Calculated properties

Q: What does HSE12s give for rhombohedral AlScLa₂O₆ in R3̄?
A: The photon energy at which the absorption coefficient reaches 10 μm⁻¹ is 6.546 eV, the optical reflectivity at a wavelength of 589 nm is 11.79 %, the optical constant n at 589 nm is 2.046, the k at 589 nm is 0.000, the optical constant n at 193 nm is 2.787 and the k at 193 nm is 0.052.

Q: What does rev-vdW-DF2 give for monoclinic C₂H₃AuClN in P2₁/m?
A: The photon energy at which the absorption coefficient reaches 10 μm⁻¹ is 3.623 eV, the optical reflectivity at a wavelength of 589 nm is 12.39 %, the optical constant n at 589 nm is 2.087, the k at 589 nm is 0.000, the optical constant n at 193 nm is 1.732 and the k at 193 nm is 0.549.

Q: What does r2SCAN meta-GGA give for trigonal SnAl₂MgO₆ in P3̄m1?
A: The photon energy at which the absorption coefficient reaches 10 μm⁻¹ is 5.399 eV, the optical reflectivity at a wavelength of 589 nm is 8.562 %, the optical constant n at 589 nm is 1.826, the k at 589 nm is 0.038, the optical constant n at 193 nm is 1.955 and the k at 193 nm is 0.249.

Task: estimate the HISS result for cubic NbKO₃ in Pm3̄m (under uniaxial strain of +1% in the [001] direction, other dimensions fixed).
Answer: photon energy at which the absorption coefficient reaches 10 μm⁻¹ 4.389 eV, optical reflectivity at a wavelength of 589 nm 14.72 %, optical constant n at 589 nm 2.245, k at 589 nm 0.000, optical constant n at 193 nm 2.337 and k at 193 nm 1.345
In the lab, unstrained NbKO3 (Amm2) shows a refractive index of 2.3.

Task: estimate the r²SCAN+rVV10 result for tetragonal In₂Pb₃O₆ in I4/mmm.
Answer: photon energy at which the absorption coefficient reaches 10 μm⁻¹ 2.606 eV, optical reflectivity at a wavelength of 589 nm 23.11 %, optical constant n at 589 nm 2.842, k at 589 nm 0.154, optical constant n at 193 nm 2.252 and k at 193 nm 1.667

Q: What does HSE06+D3(BJ) give for triclinic Te₂O₃F₂ in P1̄?
A: The photon energy at which the absorption coefficient reaches 10 μm⁻¹ is 4.970 eV, the optical reflectivity at a wavelength of 589 nm is 11.71 %, the optical constant n at 589 nm is 2.041, the k at 589 nm is 0.000, the optical constant n at 193 nm is 2.187 and the k at 193 nm is 1.124.

Q: What does DFT (PBEsol) give for Fr2NiF6 in Fm-3m?
A: The photon energy at which the absorption coefficient reaches 10 μm⁻¹ is 2.712 eV, the optical reflectivity at a wavelength of 589 nm is 9.862 %, the optical constant n at 589 nm is 1.916, the k at 589 nm is 0.003, the optical constant n at 193 nm is 1.339 and the k at 193 nm is 0.005.

Task: estimate the HSE06+D3 result for cubic SiH₄ in I4̄3m.
Answer: photon energy at which the absorption coefficient reaches 10 μm⁻¹ 8.297 eV, optical reflectivity at a wavelength of 589 nm 4.072 %, optical constant n at 589 nm 1.506, k at 589 nm 0.000, optical constant n at 193 nm 1.762 and k at 193 nm 0.000

Task: estimate the r²SCAN0 result for CdSnP2 in P-4m2.
Answer: photon energy at which the absorption coefficient reaches 10 μm⁻¹ 2.431 eV, optical reflectivity at a wavelength of 589 nm 28.95 %, optical constant n at 589 nm 3.303, k at 589 nm 0.280, optical constant n at 193 nm 2.140 and k at 193 nm 2.539
As measured, CdSnP2 (chalcopyrite, I-42d) has a refractive index of 3.1 (at 1600 nm).

Q: What does DFT (PBEsol) give for orthorhombic La₄GeZrO₁₀ in Amm2?
A: The photon energy at which the absorption coefficient reaches 10 μm⁻¹ is 4.306 eV, the optical reflectivity at a wavelength of 589 nm is 13.65 %, the optical constant n at 589 nm is 2.172, the k at 589 nm is 0.000, the optical constant n at 193 nm is 2.254 and the k at 193 nm is 1.168.

Task: estimate the HSE06 hybrid DFT result for orthorhombic Sn₂Al₂AgLiSe₈ in Imm2.
Answer: photon energy at which the absorption coefficient reaches 10 μm⁻¹ 2.805 eV, optical reflectivity at a wavelength of 589 nm 24.20 %, optical constant n at 589 nm 2.881, k at 589 nm 0.376, optical constant n at 193 nm 2.292 and k at 193 nm 2.392

Q: What does r2SCAN meta-GGA give for rhombohedral PbLa₂SrO₆ in R3̄ (at the lattice parameters of CaLa₂PbO₆)?
A: The photon energy at which the absorption coefficient reaches 10 μm⁻¹ is 4.129 eV, the optical reflectivity at a wavelength of 589 nm is 13.27 %, the optical constant n at 589 nm is 2.146, the k at 589 nm is 0.000, the optical constant n at 193 nm is 2.651 and the k at 193 nm is 0.995.

Q: What does HSE06 hybrid DFT give for tetragonal CdKRbO₂ in I4mm (-3% (001) biaxial strain)?
A: The photon energy at which the absorption coefficient reaches 10 μm⁻¹ is 4.189 eV, the optical reflectivity at a wavelength of 589 nm is 8.213 %, the optical constant n at 589 nm is 1.803, the k at 589 nm is 0.000, the optical constant n at 193 nm is 1.729 and the k at 193 nm is 0.831.

Q: What does TASK give for RbAlS2 in Ama2?
A: The photon energy at which the absorption coefficient reaches 10 μm⁻¹ is 6.617 eV, the optical reflectivity at a wavelength of 589 nm is 6.775 %, the optical constant n at 589 nm is 1.704, the k at 589 nm is 0.000, the optical constant n at 193 nm is 2.229 and the k at 193 nm is 0.123.

Task: estimate the evGW0@r²SCAN result for tetragonal SnK₂Cl₄I₂ in I4/mmm (at the lattice parameters of Rb₂SnCl₄I₂).
Answer: photon energy at which the absorption coefficient reaches 10 μm⁻¹ 5.122 eV, optical reflectivity at a wavelength of 589 nm 7.056 %, optical constant n at 589 nm 1.723, k at 589 nm 0.000, optical constant n at 193 nm 1.797 and k at 193 nm 0.107

Task: estimate the r²SCAN+D3(BJ) result for trigonal InSiTe₃ in P3̄1m (shear strain of +3% between the [112̄0] and [11̄00] directions).
Answer: photon energy at which the absorption coefficient reaches 10 μm⁻¹ 1.588 eV, optical reflectivity at a wavelength of 589 nm 37.62 %, optical constant n at 589 nm 3.954, k at 589 nm 0.902, optical constant n at 193 nm 1.363 and k at 193 nm 2.602